We ran r2SCAN meta-GGA on KPd₂P₄ in I4/mmm and found that its modulus of elasticity in shear is 32 GPa and its E is 87 GPa.
We ran r2SCAN+U on Lu₇HfW₈O₃₂ in P1 and found that its modulus of elasticity in shear is 77 GPa and its E is 202 GPa.
We ran r2SCAN meta-GGA on Ga₄Sb₃As in I-42m and found that its modulus of elasticity in shear is 37 GPa and its E is 92 GPa.
When Tb₂Ni₂Al in Immm is calculated with r2SCAN meta-GGA, the modulus of elasticity in shear is 37 GPa and the E is 99 GPa.